Q: What does r²SCAN give for interstitial O at the As core of the 30° Shockley partial in gallium monoarsenide (GaAs) (#216) (Burgers vector 1/6⟨112⟩, line along ⟨110⟩, glide plane (111), core structure: glide set, with its core atoms paired along the line, one defect per 16.0 Å of line) (remark: this method missed its lab check in Si)?
A: The E_b to the dislocation (E_b > 0 attractive), E_F − E_VBM = 0.1 eV is 0.81 eV and the E_b to the dislocation (E_b > 0 attractive), E_F − E_VBM = 0.65 eV is 1.10 eV.

Task: estimate the r²SCAN+rVV10//rev-vdW-DF2 result for the reaction Al(N(CH3)2)2* + CuCl* → Al(N(CH3)2)2Cl* + Cu* on Al/Cu-terminated θ-CuAl2(101) (remark: the same calculation in rev-vdW-DF2 missed its lab check).
Answer: activation energy relative to the separately adsorbed reactants 0.23 eV

Q: What does transition-state theory with Eckart tunneling on ωB97M-V//ωB97X-D3(BJ) give for the vapor-phase ligand metathesis of TiH3I with SiH4 giving TiH4 and SiH3I (remark: not checked against measurements)?
A: The log₁₀ reaction probability per collision (100 °C, high-pressure limit) is -16.2, the log₁₀ reaction probability per collision (200 °C, high-pressure limit) is -13.1, the log₁₀ reaction probability per collision (300 °C, high-pressure limit) is -11.3 and the log₁₀ reaction probability per collision (400 °C, high-pressure limit) is -10.1.

Q: What does PBEsol on HSE06 geometries give for C on O's site next to Cl on O's site in monoclinic ZrO2 (P21/c) (charge 0, spin 1/2, on the O site with 4 Zr at a mean 2.21 Å and the O site with 3 Zr at a mean 2.09 Å, about C1 symmetry, nucleus: O with 3 Zr at 2.04 to 2.18 Å, 4.27 Å from the atom with the most spin) (remark: this charge is never the stable one; the sign means little, as η is near 1)?
A: The quadrupolar coupling constant χ of oxygen-17 is 0.35 MHz.

Task: estimate the r²SCAN result for an O atom (bonded to 2 In, 1 Ga and 1 Zn; to 3 In and 1 Zn without the defect; 2.38 Å from the defect) at an O vacancy holding two H (charge +2; as one H on metal and a hydroxyl; the missing O was bonded to 2 In and 1 Ga; nearest metals Ga at 1.8 Å, In at 2.3 Å, In at 2.4 Å, Zn at 3.4 Å and Zn at 3.7 Å) in a-InGaZnO (In:Ga:Zn = 5:1:6) (remark: not checked against measurements; a learned potential made the glass; without the cell's charged background, about 0.2 eV higher per unit of positive charge; with the core hole its sign may differ).
Answer: O 1s binding energy shift in the initial-state approximation, relative to the O mean in the pristine film 0.46 eV and ΔE_B(O 1s, initial state) with respect to the same site in the defect-free cell 0.43 eV

Q: What does transition-state theory on rev-vdW-DF2 on r²SCAN+rVV10 geometries give for one P atom on free-standing monolayer 1H-WS2 with one S vacancy in the upper face (remark: not checked against measurements; bonds of the sheet break open; new bonds form within the sheet; a lower path may be missing; the atom probably desorbs more easily than it passes; rough, by a factor of ten or more; no tunnelling)?
A: The log10 of the escape rate through the sheet in s⁻¹ from where it lands coming from above, T = 25 °C is -98.2 and the log10 of the escape rate through the sheet in s⁻¹ from where it lands coming from above, T = 400 °C is -36.4.

Task: estimate the r²SCAN result for dissolved Li in hafnium(IV) carbide (HfC) (#225) (element-rich limits at μ_i = μ_i(pure element) or where a vacancy formation energy reaches zero, other compounds neglected) (remark: this method missed its lab check).
Answer: activation energy for Hf-vacancy-mediated diffusion at equilibrium under Hf-rich conditions, referenced to the most stable site 12.54 eV and equilibrium activation energy for diffusion by the Hf vacancy mechanism, relative to its most stable site (C-rich limit) 9.65 eV

Task: estimate the HISS result for C interstitial near the amorphous Al2O3/amorphous InGaZn4O7 interface (0.1 Å into the amorphous Al2O3 from interface 2, bonded to 2 O + 1 Zn at charge +3, bonded to 1 Ga + 1 O + 1 Zn at charge 0) (remark: one site in one model; the glass itself may hold the carrier; includes a wider rearrangement of the stack; the defect moves or rebonds away from this site; the same calculation in HSE06 missed its lab check).
Answer: E(+3/+2) − E_V, with E_V of amorphous InGaZn4O7 0.94 eV